First-principles data

[r2SCAN-D4//ωB97X-D3(BJ)] gas-phase dissociative ionization e⁻ + V(OMe)2 → V(OMe) + OCH3⁺ (rearranged) + 2 e⁻ (remark: not checked against measurements): reaction threshold energy from thermochemistry at 0 K = 12.07 eV
[ωB97M-V//ωB97X-D3(BJ)] gas-phase dissociative ionization e⁻ + TiCp(NH2) → Ti(NH2) + Cp⁺ + 2 e⁻ (remark: not checked against measurements; unsure, as CCSD(T) disagrees): reaction threshold energy from thermochemistry at 0 K = 12.71 eV